| crystal | space group | system | theory | remark | result |
|---|---|---|---|---|---|
| W2SSe3 | - | two-dimensional structure | PBEsol | doubtful | E_vac − E_CBM 3.72 eV |
| SnSiGe2 | I-42d, tetragonal | (001) biaxial strain, ε∥ = -3%, ε⊥ = 0 | PBEsol | - | average nearest-neighbor distance ⟨dNN⟩ 2.419 Å; shortest center-to-vertex distance in the Si coordination polyhedron 2.365 Å; longest Si–neighbour distance in the first coordination sphere 2.365 Å |